First-principles data

According to r2SCAN meta-GGA, a (100)-oriented surface of tetragonal magnesium selenate (MgSeO$_{4}$) in I$\bar{4}$ (film 8.1 angstroms in thickness) has an EA of 4.35 eV.
At the BEEF-vdW level, Fe substituting for Pd (Fe$_\text{Pd}$) in trigonal Pd$_{2}$In$_{3}$ in P$\bar{3}$m1 (1 of 12 replaced) (remark: doubtful: it includes the strain energy of another functional's geometry) shows a ΔE$_{sub}$ of 1.66 eV.
According to HSE06 hybrid DFT, a neutral Zn self-interstitial (Zn$_\text{i}$) in rhombohedral HgZn$_{5}$Se$_{6}$ in R3 (24-site supercell, all Δμ = 0 relative to the elemental phases) (remark: doubtful: it includes the strain energy of another functional's geometry) has a formation enthalpy of 2.28 eV.
At the r2SCAN meta-GGA level, tetragonal Ag$_{2}$Cu$_{5}$ (100) in I4/mmm (film 6.9 angstroms in thickness) shows a theoretical energy gap of 0.00 eV.
According to HSE06 hybrid DFT, orthorhombic Mn$_{3}$B$_{4}$ (100) in Immm (film 4.4 angstroms in thickness) has a magnetization M of 1.48 μ_B/atom.
According to r2SCAN+SOC, Zn substituting for Ge (Zn$_\text{Ge}$) in tetragonal SrMg$_{6}$Ge$_{2}$ in P4/mmm (1 of 8 replaced) (remark: doubtful: it includes the strain energy of another functional's geometry) has a ΔE$_{sub}$ of 0.60 eV.
According to PET-MAD-S 1.6 (machine-learned potential), monoclinic BaSrBiCl in Cm has a G$_{H}$ of 11.67 GPa, a VRH Young's modulus of 29.63 GPa, a Poisson's ratio ν$_{H}$ in the Hill approximation of 0.270, a polycrystalline longitudinal elastic wave velocity v$_{l}$ of 2.714 km s⁻¹, a transverse sound velocity v$_{t}$ of the polycrystalline aggregate of 1.524 km s⁻¹ and an elastic-constant Debye temperature T$_{D}$ of 149.2 K.
According to BEEF-vdW, a neutral Mo monovacancy (V$_\text{Mo}$) (next to 2 Mo and 6 W) in orthorhombic ordered W$_{0.625}$Mo$_{0.375}$ in Pmm2 (tungsten-rich, 32 atoms/cell) (remark: doubtful: it includes the strain energy of another functional's geometry) has a formation enthalpy of 3.33 eV.